Calculations on t-tellurium with r2SCAN + SOC (remark: The undoped crystal's own electrons and holes change the coefficient by 10 μV/K or more up to 10¹⁸ per cm³ at 300 K, up to 10¹⁹ at 600 K and up to 10²⁰ at 900 K, and the second set's often at heavier doping and lower temperature too. Those values hang on the gap, and on giving electrons and holes the same relaxation time. r2SCAN usually makes a gap too narrow. HSE06 gives these bands a gap of 0.37 eV) yield an intrinsic electrical conductivity in the a direction divided by the relaxation time at 300 K of 0.045 ×10¹⁸ per Ω m s, an intrinsic electrical conductivity in the a direction divided by the relaxation time at 600 K of 0.53 ×10¹⁸ per Ω m s, an intrinsic electrical conductivity in the a direction divided by the relaxation time at 900 K of 2.1 ×10¹⁸ per Ω m s, an undoped conductivity σ along lattice vector c divided by scattering time τ at 300 K of 0.048 ×10¹⁸ per Ω m s, an undoped conductivity σ along lattice vector c divided by scattering time τ at 600 K of 0.80 ×10¹⁸ per Ω m s and an undoped conductivity σ along lattice vector c divided by scattering time τ at 900 K of 4.1 ×10¹⁸ per Ω m s.